Simulation summary

| Formula | Space group | Functional | Bulk modulus [GPa] |
|---|---|---|---|
| Zn2HfSnO6 | R3 | SevenNet-0 (machine-learned potential) | 173 |
| ordered Ta<sub>0.5</sub>Nb<sub>0.5</sub>Ru | P4/mmm, tetragonal | DFT (PBE) | 235 |
| ordered LuSe<sub>0.25</sub>S<sub>0.75</sub> | Pm-3m, cubic | r2SCAN meta-GGA | 106 |
| TaW<sub>3</sub>CN<sub>3</sub> | P3m1, trigonal | PET-OMat-S (machine-learned potential) | 354 |
| Sn2SiGeO8 | Immm | MACE-MPA-0 (machine-learned potential) | 204 |
| Li<sub>4</sub>C<sub>2</sub>SO<sub>5</sub> | C2, monoclinic | MACE-MPA-0 (machine-learned potential) | 37 |
| ordered CuAl<sub>0.5</sub>In<sub>0.5</sub>Se<sub>2</sub> | I-4, tetragonal | r2SCAN meta-GGA | 66 |
| ordered MgSn<sub>0.25</sub>Ge<sub>0.25</sub>Si<sub>0.5</sub>N<sub>2</sub> | P1, triclinic | MACE-MPA-0 (machine-learned potential) | 145 |